Relaxed structures from a DFT study of an O vacancy near the interface of amorphous Al2O3 on ZnO(11-20)

They can include metastable forms and reference structures, such as a clean host or a free molecule. Learned potentials proposed many of the starting structures, and made any amorphous part.

A periodic cell (Al50O138Zn64, charge +2), relaxed in r2SCAN:
252
Lattice="11.2082 0 0 0 10.4233 0 0 0 24.4161" pbc="T T T"
Zn 7.522 2.715 0.259
O 3.922 7.177 0.523
O 9.681 1.755 0.577
Zn 3.815 5.178 0.626
O 7.56 10.074 0.591
Zn 9.555 10.219 0.589
O 7.546 4.636 0.675
Zn 1.866 2.637 0.807
O 1.856 4.627 0.759
O 9.46 7.298 0.844
Zn 1.967 7.923 0.777
Zn 7.627 7.966 0.846
O 1.984 9.829 0.781
Zn 3.728 0.086 0.95
O 3.78 2.094 0.856
Zn 9.3 5.271 0.959
O 6.729 2.11 2.181
Zn 6.641 5.225 2.245
Zn 6.728 0.153 2.301
Zn 10.343 2.538 2.251
O 4.731 4.669 2.286
Zn 4.819 7.821 2.261
O 4.879 9.813 2.333
O 10.38 9.785 2.336
Zn 1.03 10.411 2.341
O 1.034 1.977 2.393
Zn 4.885 2.704 2.401
O 10.403 4.537 2.38
O 1.114 7.197 2.439
O 6.677 7.221 2.372
Zn 10.467 7.831 2.446
Zn 1.032 5.245 2.474
Zn 7.619 2.651 3.845
Zn 3.905 0 3.95
O 9.476 1.982 3.929
O 7.583 4.622 3.923
O 3.905 7.224 3.914
O 7.617 9.808 3.886
Zn 9.482 0.003 3.952
O 3.91 1.986 3.952
Zn 2.03 2.587 3.979
O 2.026 4.567 4.009
Zn 3.876 5.247 3.954
Zn 9.46 5.19 4.006
O 9.485 7.17 4.025
Zn 7.617 7.823 3.983
Zn 2.039 7.852 4.03
O 2.032 9.822 3.973
Zn 6.713 0.008 5.511
O 6.72 1.99 5.509
Zn 10.441 2.588 5.528
Zn 4.839 7.815 5.545
O 1.102 1.969 5.61
Zn 4.851 2.613 5.559
O 4.826 4.592 5.561
O 10.434 4.567 5.607
Zn 1.093 5.196 5.621
Zn 6.698 5.215 5.557
O 1.097 7.174 5.636
O 6.704 7.193 5.625
Zn 10.432 7.798 5.627
O 4.851 9.791 5.552
O 10.439 9.777 5.561
Zn 1.093 10.414 5.583
Zn 7.675 2.595 7.108
O 7.666 9.777 7.114
Zn 3.906 10.411 7.144
O 3.929 1.966 7.186
O 9.538 1.953 7.181
Zn 2.058 2.583 7.208
O 2.047 4.56 7.235
O 7.647 4.573 7.181
Zn 3.91 5.199 7.183
Zn 9.519 5.185 7.228
O 3.911 7.178 7.184
Zn 2.035 7.794 7.241
Zn 7.648 7.806 7.23
O 2.047 9.771 7.196
Zn 9.532 10.394 7.187
O 9.511 7.162 7.274
Zn 6.738 10.411 8.702
O 6.774 1.967 8.773
Zn 4.907 2.595 8.758
Zn 10.501 2.577 8.759
O 4.876 4.57 8.805
Zn 6.737 5.218 8.784
Zn 4.883 7.807 8.757
O 10.477 9.733 8.803
O 4.877 9.779 8.75
Zn 1.12 10.392 8.803
O 1.16 1.952 8.875
O 10.459 4.555 8.866
Zn 1.128 5.158 8.851
O 1.099 7.138 8.884
O 6.752 7.191 8.923
Zn 10.437 7.758 8.885
Zn 3.914 0 10.316
Zn 7.749 2.654 10.307
O 7.733 9.731 10.26
O 9.589 1.934 10.403
O 4.021 1.976 10.413
O 7.658 4.625 10.425
Zn 3.955 5.141 10.415
O 3.933 7.124 10.37
Zn 2.076 7.768 10.434
O 2.08 9.732 10.393
Zn 9.585 10.369 10.421
Zn 2.144 2.558 10.462
O 2.08 4.545 10.48
Zn 9.566 5.099 10.521
Zn 7.697 7.787 10.54
O 9.556 7.102 10.612
Zn 6.846 0.03 11.81
O 4.98 9.791 11.881
O 6.83 2.006 11.996
Zn 10.699 2.303 11.957
Zn 4.784 7.76 11.955
Zn 4.889 2.542 12.078
O 10.559 4.338 12.1
O 4.937 4.565 12.117
Zn 6.849 5.216 12.132
Zn 10.544 7.802 12.109
O 10.545 9.8 12.059
Zn 1.27 10.272 12.12
O 1.394 1.813 12.176
Zn 1.192 5.102 12.15
O 1.242 7.152 12.237
O 6.65 7.219 12.396
O 7.955 9.526 13.122
O 8.13 4.251 13.245
O 2.726 9.397 13.223
O 9.343 1.597 13.39
Al 7.801 2.512 13.412
O 2.442 4.198 13.437
O 3.757 6.8 13.422
O 3.829 1.578 13.464
Al 4.24 10.273 13.473
Al 4.004 5.047 13.592
Al 2.281 7.759 13.595
Al 9.606 9.869 13.74
Al 2.212 2.383 13.809
Al 9.875 4.446 13.78
Al 6.964 8.261 13.842
O 9.927 8.031 14.006
O 0.51 2.871 14.35
O 0.05 5.505 14.362
O 5.72 9.636 14.375
O 11.087 0.135 14.574
O 6.739 1.943 14.727
Al 10.401 1.809 14.879
O 4.908 4.257 14.884
Al 10.977 7.105 15.042
O 1.276 8.072 15.073
O 9.474 3.506 15.226
Al 6.88 0.241 15.331
Al 1.273 4.354 15.282
O 7.359 7.347 15.325
O 8.626 10.304 15.47
O 2.42 0.354 15.7
O 2.49 2.964 15.737
O 2.692 5.534 15.747
Al 1.002 9.805 15.718
Al 6.1 3.159 15.897
Al 3.739 4.14 16.283
O 6.87 4.781 16.341
O 4.852 7.697 16.287
Al 6.106 6.402 16.494
O 10.176 6.714 16.555
O 10.263 1.665 16.659
Al 8.571 7.422 16.657
Al 3.137 1.479 16.866
O 4.62 2.667 16.905
Al 10.089 3.41 16.884
O 0.358 4.398 16.856
Al 3.372 6.756 16.985
O 6.294 10.409 16.964
Al 9.472 0.055 17.095
O 11.127 9.626 17.188
O 7.223 2.531 17.264
O 4.601 5.417 17.438
Al 4.988 9.107 17.61
O 8.736 8.826 17.705
O 7.265 6.834 17.843
O 1.701 6.868 17.751
O 3.906 0.051 17.855
Al 7.467 4.181 17.874
Al 0.171 5.93 17.981
O 9.194 4.333 18.129
Al 6.97 1.097 18.242
O 2.139 1.614 18.428
O 3.91 7.856 18.45
O 8.656 0.699 18.611
O 2.811 4.174 18.801
Al 7.578 8.25 18.936
Al 11.115 8.99 18.865
Al 4.532 4.508 19.028
Al 1.338 3.075 19.109
O 10.626 7.274 19.108
O 6.126 9.232 19.137
Al 2.811 0.16 19.222
O 6.287 4.125 19.19
Al 2.384 7.668 19.192
O 10.865 2.396 19.338
O 1.635 9.245 19.326
O 0.382 4.75 19.376
Al 9.97 3.95 19.77
O 6.262 1.479 19.921
Al 9.681 1.252 20.069
O 10.387 9.938 20.174
O 8.629 2.77 20.272
O 2.172 6.636 20.505
O 8.118 7.749 20.506
Al 5.68 10.299 20.511
Al 6.964 3.117 20.554
Al 2.354 4.824 20.705
Al 9.762 6.959 20.673
O 3.887 10.328 20.677
O 4.212 4.747 20.761
O 1.799 3.064 20.859
O 9.461 5.225 20.91
O 6.861 4.397 21.791
O 11.027 7.636 21.757
O 6.63 9.661 21.849
O 10.132 1.187 21.943
O 1.368 0.193 22.021
Al 10.873 9.938 21.953
Al 5.278 5.095 22.121
O 5.44 6.857 22.149
Al 7.084 7.793 22.148
Al 1.645 1.998 22.209
Al 1.588 7.096 22.171
O 1.837 5.272 22.383
Al 3.109 10.126 22.374
Al 8.644 4.945 22.533
O 2.912 8.284 22.538
O 3.287 1.595 22.735
O 8.486 6.804 22.763
O 8.75 3.28 23.076
Al 10.103 2.275 23.357
Al 4.561 7.935 23.423
O 10.16 9.233 23.433
O 0.656 2.817 23.476
O 4.607 4.183 23.5
O 6.116 1.586 23.616
O 10.278 5.31 23.596
Al 10.219 7.373 23.565
O 4.505 9.819 23.578
Al 6.351 10.176 23.623
Al 4.548 2.407 23.684
Al 0.823 5.048 23.774
O 6.38 8.253 23.824
O 0.853 6.98 23.919

A periodic cell (Al50O138Zn64, charge +2), relaxed in r2SCAN:
252
Lattice="11.2082 0 0 0 10.4233 0 0 0 24.4161" pbc="T T T"
Zn 7.528 2.718 0.255
O 3.925 7.183 0.527
O 9.689 1.759 0.573
Zn 3.821 5.184 0.627
O 7.567 10.079 0.594
Zn 9.561 10.225 0.588
O 7.556 4.64 0.67
Zn 1.871 2.642 0.8
O 1.863 4.634 0.752
O 9.47 7.304 0.849
Zn 1.973 7.929 0.773
Zn 7.636 7.968 0.845
O 1.989 9.834 0.781
O 3.784 2.098 0.856
Zn 3.733 0.09 0.951
Zn 9.308 5.277 0.961
O 6.734 2.111 2.178
Zn 10.351 2.542 2.245
Zn 6.648 5.227 2.237
Zn 6.735 0.155 2.305
O 4.74 4.672 2.284
Zn 4.827 7.824 2.263
O 4.885 9.816 2.335
O 10.389 9.791 2.335
Zn 1.038 10.417 2.341
O 1.042 1.982 2.388
Zn 4.892 2.707 2.397
O 10.415 4.54 2.376
O 1.126 7.2 2.439
O 6.684 7.222 2.369
Zn 10.482 7.837 2.443
Zn 1.044 5.249 2.468
Zn 7.626 2.651 3.84
Zn 9.489 0.006 3.948
O 3.919 1.986 3.949
O 9.482 1.984 3.921
O 7.595 4.622 3.913
O 3.922 7.226 3.923
O 7.623 9.81 3.893
Zn 3.917 0.001 3.955
Zn 2.041 2.59 3.97
O 2.04 4.57 4.001
Zn 3.889 5.25 3.954
Zn 9.47 5.192 3.997
O 9.496 7.172 4.018
Zn 7.629 7.825 3.975
Zn 2.057 7.856 4.025
O 2.043 9.825 3.971
Zn 6.721 0.005 5.522
O 6.727 1.985 5.501
Zn 10.449 2.589 5.515
Zn 6.71 5.215 5.545
O 1.109 1.971 5.6
Zn 4.86 2.613 5.554
O 4.839 4.593 5.562
O 10.451 4.567 5.594
Zn 1.109 5.198 5.611
O 1.119 7.177 5.635
O 6.719 7.191 5.616
Zn 4.854 7.815 5.558
Zn 10.454 7.8 5.609
O 4.859 9.79 5.561
O 10.447 9.778 5.559
Zn 1.102 10.417 5.578
Zn 7.679 2.586 7.101
O 7.669 9.775 7.136
O 9.544 1.949 7.167
O 3.934 1.966 7.178
Zn 2.066 2.585 7.193
O 2.065 4.562 7.222
O 7.667 4.564 7.161
Zn 3.927 5.201 7.185
Zn 9.535 5.182 7.212
O 3.938 7.179 7.21
Zn 2.066 7.8 7.232
Zn 7.673 7.802 7.21
O 2.053 9.775 7.193
Zn 3.916 10.41 7.155
Zn 9.535 10.392 7.179
O 9.537 7.16 7.254
Zn 10.506 2.577 8.737
Zn 6.732 10.394 8.731
O 6.769 1.949 8.755
Zn 4.907 2.593 8.752
O 4.884 4.571 8.813
O 10.488 4.553 8.845
Zn 1.155 5.166 8.838
Zn 6.749 5.199 8.759
Zn 4.901 7.8 8.799
Zn 10.494 7.754 8.843
O 10.474 9.732 8.806
O 4.87 9.772 8.767
Zn 1.122 10.397 8.796
O 1.162 1.956 8.858
O 1.16 7.147 8.894
O 6.773 7.173 8.889
Zn 7.726 2.598 10.307
O 7.685 9.731 10.333
Zn 3.913 10.403 10.347
O 9.578 1.913 10.377
O 4.027 1.964 10.399
Zn 2.165 2.569 10.43
O 7.685 4.57 10.378
Zn 3.988 5.182 10.429
Zn 2.174 7.776 10.434
O 2.059 9.738 10.393
Zn 9.54 10.355 10.396
O 2.115 4.559 10.462
Zn 9.574 5.101 10.483
O 9.585 7.101 10.54
O 4.043 7.16 10.479
Zn 7.722 7.769 10.48
Zn 10.692 2.354 11.88
O 4.911 9.768 11.938
Zn 6.752 10.378 11.929
O 6.819 1.979 12.013
Zn 10.582 7.823 12.014
O 1.344 1.847 12.127
Zn 4.882 2.55 12.067
O 10.572 4.357 12.071
O 4.95 4.578 12.13
Zn 1.207 5.119 12.116
Zn 6.871 5.133 12.07
Zn 4.95 7.773 12.125
O 10.48 9.797 12.091
Zn 1.231 10.302 12.101
O 1.235 7.16 12.201
O 6.899 7.113 12.359
O 8.17 4.24 13.229
O 2.624 9.442 13.23
O 7.92 9.5 13.212
O 3.733 1.65 13.385
O 9.326 1.608 13.391
Al 7.771 2.528 13.425
O 2.437 4.242 13.42
O 3.744 6.829 13.433
Al 4.125 10.349 13.521
Al 4.008 5.073 13.607
Al 2.249 7.783 13.565
Al 2.173 2.446 13.747
Al 7.838 7.813 13.73
Al 9.511 10.165 13.674
Al 9.917 4.416 13.768
O 9.657 7.639 13.834
O 0.49 2.896 14.322
O 0.081 5.467 14.358
O 5.456 9.961 14.52
O 11.032 0.151 14.562
O 6.786 1.981 14.768
Al 10.404 1.853 14.916
O 4.92 4.279 14.89
Al 10.889 7.04 14.982
O 1.112 8.089 14.964
O 9.488 3.516 15.241
Al 6.814 0.215 15.325
Al 1.288 4.371 15.302
O 7.474 7.261 15.375
O 8.612 10.34 15.463
O 2.361 0.348 15.701
O 2.482 2.978 15.716
Al 0.948 9.803 15.695
O 2.707 5.547 15.751
Al 6.114 3.16 15.923
Al 3.748 4.14 16.28
O 4.901 7.686 16.297
O 6.883 4.776 16.361
Al 6.141 6.401 16.488
O 10.201 6.712 16.553
O 10.27 1.677 16.68
Al 3.133 1.468 16.836
Al 8.599 7.366 16.772
O 4.615 2.659 16.889
Al 10.086 3.422 16.914
O 0.367 4.4 16.873
Al 3.414 6.757 16.997
O 6.36 10.391 17.02
Al 9.446 0.059 17.093
O 11.098 9.625 17.174
O 7.228 2.549 17.308
O 4.61 5.406 17.449
Al 5.016 9.124 17.586
O 1.723 6.881 17.739
O 8.733 8.818 17.741
O 3.915 0.057 17.827
Al 7.464 4.198 17.908
O 7.265 6.809 17.899
Al 0.207 5.937 17.988
O 9.198 4.364 18.146
Al 6.99 1.107 18.266
O 2.146 1.618 18.412
O 3.921 7.876 18.439
O 8.673 0.704 18.625
O 2.81 4.179 18.802
Al 11.114 9.003 18.857
Al 4.53 4.513 19.04
Al 7.559 8.256 18.97
Al 1.349 3.071 19.104
O 10.634 7.279 19.1
Al 2.826 0.165 19.198
O 6.281 4.128 19.219
Al 2.397 7.688 19.181
O 6.108 9.217 19.169
O 10.867 2.416 19.329
O 1.638 9.26 19.304
O 0.402 4.765 19.396
Al 9.98 3.967 19.783
O 6.276 1.478 19.945
Al 9.694 1.263 20.07
O 10.4 9.947 20.176
O 8.639 2.783 20.277
O 2.174 6.658 20.495
O 8.131 7.759 20.528
Al 5.679 10.3 20.523
Al 6.971 3.118 20.574
Al 2.335 4.837 20.688
Al 9.774 6.97 20.669
O 3.884 10.336 20.67
O 4.198 4.762 20.767
O 1.801 3.063 20.854
O 9.465 5.239 20.921
O 6.861 4.404 21.805
O 11.03 7.647 21.756
O 10.143 1.196 21.941
O 6.633 9.665 21.862
O 1.371 0.197 22.03
Al 10.878 9.943 21.954
Al 5.274 5.103 22.121
Al 1.65 2.002 22.207
O 5.444 6.864 22.156
Al 1.591 7.106 22.165
Al 7.087 7.799 22.163
O 1.824 5.282 22.368
Al 3.112 10.132 22.37
Al 8.642 4.954 22.545
O 2.916 8.29 22.54
O 3.292 1.601 22.734
O 8.481 6.808 22.787
O 8.755 3.284 23.073
Al 10.11 2.283 23.355
Al 4.562 7.942 23.426
O 10.162 9.238 23.433
O 0.662 2.825 23.474
O 4.607 4.189 23.502
O 6.12 1.592 23.619
O 10.281 5.315 23.6
Al 10.221 7.379 23.566
O 4.507 9.827 23.579
Al 6.353 10.181 23.63
Al 4.551 2.413 23.683
Al 0.826 5.055 23.769
O 6.377 8.26 23.838
O 0.857 6.987 23.917

A periodic cell (Al50O138Zn64), relaxed in r2SCAN:
252
Lattice="11.2082 0 0 0 10.4233 0 0 0 24.4161" pbc="T T T"
Zn 7.518 2.738 0.256
O 3.925 7.189 0.508
O 9.68 1.769 0.586
O 7.539 4.689 0.608
Zn 3.81 5.191 0.625
O 7.552 10.096 0.568
Zn 9.547 10.238 0.607
O 3.78 2.107 0.841
Zn 1.866 2.654 0.809
O 1.851 4.645 0.755
O 9.453 7.325 0.845
Zn 1.978 7.939 0.786
Zn 7.619 7.996 0.835
O 1.98 9.847 0.764
Zn 3.723 0.1 0.948
Zn 9.291 5.3 0.985
O 6.739 2.134 2.148
Zn 6.644 5.235 2.218
Zn 6.73 0.174 2.293
Zn 10.35 2.544 2.265
O 4.737 4.675 2.266
O 6.678 7.231 2.346
Zn 4.822 7.833 2.261
O 4.883 9.825 2.316
O 10.383 9.797 2.336
Zn 1.035 10.419 2.345
O 1.04 1.984 2.388
Zn 4.888 2.712 2.397
O 10.403 4.544 2.371
O 1.117 7.206 2.428
Zn 1.03 5.254 2.485
Zn 10.472 7.845 2.453
Zn 7.62 2.648 3.844
O 3.918 1.981 3.934
O 9.476 1.979 3.925
O 7.582 4.621 3.885
O 3.907 7.22 3.892
O 7.617 9.809 3.863
Zn 9.483 0.001 3.967
Zn 2.037 2.582 3.988
O 2.033 4.562 3.996
Zn 3.883 5.243 3.951
Zn 9.459 5.184 4.015
O 9.482 7.165 4.004
Zn 2.044 7.849 4.034
Zn 7.617 7.823 3.972
O 2.037 9.82 3.961
Zn 3.911 10.42 3.953
O 6.725 1.973 5.492
Zn 10.442 2.566 5.542
O 4.832 4.573 5.541
Zn 6.704 5.197 5.546
Zn 4.84 7.798 5.54
O 4.857 9.774 5.541
Zn 6.722 10.414 5.513
O 1.107 1.951 5.602
Zn 4.855 2.595 5.56
O 10.438 4.545 5.593
Zn 1.098 5.176 5.624
O 1.098 7.155 5.617
O 6.705 7.175 5.596
Zn 10.433 7.781 5.617
O 10.442 9.761 5.561
Zn 1.099 10.396 5.59
Zn 7.674 2.563 7.112
O 7.672 9.748 7.108
Zn 3.914 10.383 7.146
O 3.933 1.938 7.177
O 9.54 1.92 7.185
Zn 2.06 2.555 7.213
O 2.054 4.533 7.226
O 7.65 4.542 7.16
Zn 9.525 5.146 7.23
Zn 3.919 5.17 7.176
O 3.91 7.149 7.165
O 9.507 7.126 7.242
Zn 2.035 7.764 7.232
Zn 7.644 7.774 7.216
O 2.051 9.743 7.195
Zn 9.54 10.362 7.206
Zn 4.888 7.773 8.738
Zn 6.749 10.374 8.707
O 6.779 1.93 8.779
Zn 10.501 2.53 8.773
Zn 4.91 2.56 8.757
O 4.885 4.534 8.792
Zn 1.131 5.123 8.848
Zn 6.749 5.181 8.777
Zn 10.431 7.721 8.841
O 4.881 9.747 8.755
O 10.482 9.7 8.837
Zn 1.128 10.362 8.807
O 1.165 1.918 8.879
O 10.464 4.508 8.864
O 1.097 7.107 8.879
O 6.752 7.156 8.905
Zn 7.751 2.613 10.315
O 7.746 9.702 10.28
Zn 3.923 10.4 10.316
O 9.598 1.886 10.441
O 4.025 1.951 10.426
O 7.662 4.582 10.428
Zn 3.965 5.107 10.397
O 3.937 7.093 10.361
Zn 2.1 7.749 10.399
O 2.074 9.711 10.425
Zn 2.145 2.53 10.462
O 2.086 4.519 10.483
Zn 9.571 5.053 10.514
Zn 7.68 7.754 10.526
Zn 9.598 10.33 10.462
O 9.535 7.053 10.586
Zn 6.874 0.018 11.82
Zn 4.786 7.743 11.928
Zn 10.68 7.802 11.88
O 4.997 9.785 11.901
O 6.84 1.987 12.038
Zn 10.7 2.312 11.975
Zn 4.901 2.538 12.073
O 10.568 4.334 12.134
O 4.953 4.555 12.112
Zn 1.212 5.076 12.15
Zn 6.861 5.22 12.114
Zn 1.276 10.268 12.144
O 1.388 1.801 12.206
O 10.54 9.697 12.186
O 1.259 7.136 12.294
O 6.624 7.214 12.433
O 7.974 9.484 13.157
O 8.134 4.262 13.259
O 2.738 9.409 13.251
O 9.339 1.585 13.442
Al 7.805 2.525 13.443
O 2.466 4.187 13.43
O 3.784 6.795 13.45
O 3.83 1.587 13.484
Al 4.245 10.294 13.467
Al 4.025 5.033 13.579
Al 2.325 7.766 13.616
Al 2.221 2.401 13.808
Al 9.867 4.476 13.796
Al 6.879 8.3 13.842
Al 9.586 9.883 13.836
O 0.532 2.873 14.39
O 0.059 5.504 14.404
O 5.705 9.688 14.408
O 11.076 0.166 14.635
O 9.831 8.139 14.595
O 6.762 1.99 14.786
Al 10.406 1.847 14.916
O 4.892 4.242 14.885
O 1.34 8.098 15.104
O 9.483 3.532 15.241
Al 11.118 7.065 15.166
Al 6.84 0.294 15.38
Al 1.248 4.319 15.369
O 7.322 7.443 15.351
O 8.574 10.305 15.52
O 2.409 0.355 15.766
O 2.499 2.964 15.78
O 2.651 5.529 15.774
Al 0.989 9.825 15.76
Al 6.15 3.23 15.955
Al 8.883 7.798 16.163
Al 3.753 4.151 16.281
O 6.866 4.867 16.256
O 4.864 7.727 16.322
Al 6.175 6.494 16.486
O 10.239 6.696 16.636
O 10.194 1.682 16.686
Al 3.15 1.5 16.896
O 4.644 2.686 16.937
Al 9.972 3.425 16.943
O 0.32 4.335 16.932
O 6.279 0.115 17.019
Al 3.359 6.747 17.008
Al 9.424 0.081 17.139
O 11.071 9.627 17.219
O 7.295 2.742 17.335
O 4.555 5.407 17.448
O 8.644 8.767 17.617
Al 4.973 9.119 17.647
O 1.659 6.851 17.767
O 3.907 0.07 17.89
Al 7.423 4.592 17.924
Al 0.099 5.928 18.023
O 7.131 6.576 18.019
Al 6.99 1.268 18.23
O 9.184 4.448 18.192
O 2.124 1.621 18.448
O 3.854 7.873 18.444
O 8.627 0.702 18.636
O 2.768 4.183 18.827
Al 7.557 8.087 18.857
Al 11.096 8.998 18.901
Al 4.491 4.523 19.042
Al 1.3 3.086 19.097
O 6.123 9.134 19.114
Al 2.801 0.17 19.241
O 6.241 4.168 19.22
O 10.608 7.298 19.163
Al 2.337 7.672 19.189
O 10.821 2.423 19.318
O 1.615 9.261 19.333
O 0.375 4.774 19.447
Al 9.943 3.976 19.803
O 6.251 1.495 19.906
Al 9.661 1.272 20.086
O 10.371 9.964 20.188
O 8.614 2.779 20.304
Al 5.704 10.275 20.446
Al 6.945 3.149 20.538
O 2.154 6.66 20.516
O 8.104 7.752 20.484
Al 2.283 4.832 20.686
Al 9.732 6.976 20.719
O 3.902 10.321 20.67
O 4.157 4.762 20.776
O 1.753 3.055 20.858
O 9.442 5.237 20.954
O 6.844 4.408 21.805
O 11.02 7.675 21.775
O 6.631 9.677 21.822
O 1.371 0.192 22.013
O 10.143 1.204 21.952
Al 10.872 9.947 21.962
Al 5.253 5.109 22.108
O 5.435 6.869 22.135
Al 7.079 7.814 22.116
Al 1.633 1.999 22.212
Al 1.58 7.113 22.177
O 1.789 5.282 22.375
Al 3.12 10.136 22.364
O 2.912 8.296 22.538
Al 8.62 4.96 22.576
O 3.284 1.604 22.719
O 8.497 6.844 22.746
O 8.752 3.287 23.084
Al 10.105 2.285 23.37
Al 4.564 7.948 23.413
O 10.156 9.261 23.447
O 0.656 2.811 23.488
O 4.59 4.197 23.493
O 6.111 1.604 23.593
O 10.264 5.333 23.617
Al 10.215 7.403 23.578
O 4.507 9.833 23.569
Al 6.348 10.196 23.596
Al 4.542 2.421 23.669
Al 0.808 5.08 23.788
O 6.383 8.272 23.798
O 0.85 7.003 23.926
